First-principles data

## CF2 adsorbed on an α-cristobalite SiO2(101) slab carrying 4.9 Cl per nm², non-dissociative adsorption, θ = 0.61 nm⁻²
r2SCAN+rVV10 results
remark: not checked against measurements; at best metastable, as a reacted form is lower in r2SCAN+rVV10
Ead (negative values indicate attraction to the surface): -0.25 eV

## w-AlN, Zn-Zn pair (Zn_Al–Zn_Al), charge 0, spin 1, about Cs symmetry, nucleus: Zn with 4 N at 1.97 to 2.20 Å, part of the defect, 2.2 Å from the atom with the most spin
DD-PBE0 on HSE06 geometries results
remark: sensitive to the k-mesh; the isotropic part lacks core polarization
⁶⁷Zn isotropic hyperfine interaction A_iso: -25.4 MHz
b(⁶⁷Zn) (hyperfine convention A∥ = a + 2b): 4.53 MHz

## InGaZnO4 in a low-density amorphous state at 5.53 g/cm³, O atom (bonded to 1 In and 2 Zn; 3.01 Å from the defect) at two interstitial H from a split H2 (charge 0; as one H on metal and a hydroxyl; the metals nearest to either H are Zn at 1.6 Å, Ga at 2.4 Å, Zn at 2.5 Å, Ga at 2.6 Å and Zn at 2.7 Å)
HSE06 on r2SCAN geometries results
remark: such values missed their lab check; a learned potential made the glass
NQCC C_Q for ¹⁷O: 5.12 MHz

## ferroelectric orthorhombic HfO2, F-Y pair (F_O–Y_Hf), global-minimum configuration found for each charge state
HSE06 hybrid DFT results
remark: not checked against measurements
lowest eigenvalue of the elastic dipole tensor in charge state 0 (positive for lattice expansion): 6.3 eV
intermediate eigenvalue of the elastic dipole tensor in charge state 0 (positive for lattice expansion): 8.7 eV
largest eigenvalue of the defect force-dipole tensor at charge 0 (positive when the defect expands the lattice): 12.7 eV

## trigonal V2N (space group #162)
optB86b-vdW on r2SCAN geometries results
ΔEf: -1.09 eV/atom
lab value: formation enthalpy -264.5 kJ/mol (298 K)

## V_O near the SiO2/polar-face 4H-SiC interface (model 3), 1.1 Å into the a-SiO2 from interface 1, (0001) Si face of 4H-SiC in contact with SiO2, bonded to 2 Si
HISS results
remark: one site in one model; the same calculation in HSE06 missed its lab check
spacing of the (q/q−1) and (q+1/q) charge transition levels, U_eff = ε(q/q−1) − ε(q+1/q), at q = +1: -0.07 eV
spacing of the (q/q−1) and (q+1/q) charge transition levels, U_eff = ε(q/q−1) − ε(q+1/q), at q = 0: 2.97 eV

## TaN (space group P-62m), K migration by the vacancy mechanism, on Ta's site, paired with a vacancy of Ta
RPBE on r2SCAN geometries results
remark: the same calculation in r2SCAN missed its lab check; may not be converged with the cell's size
activation energy of diffusion at a fixed vacancy concentration: 3.95 eV

## Ru(0001) (clean surface), C atom (bonded to 3 H and Pt; one of 3 alike) of intact adsorbed Pt(MeCp)Me3, coverage = 0.99/nm2
RPBE ΔSCF on r2SCAN+rVV10 geometries results
remark: not checked against measurements; partly dissociated, with a bond stretched by over 18%; at best metastable, as a reacted form is lower
C 1s XPS chemical shift vs. C bonded to 3 H and Pt in gas-phase (MeCp)PtMe3 (adsorbate-free surface work function added): -1.08 eV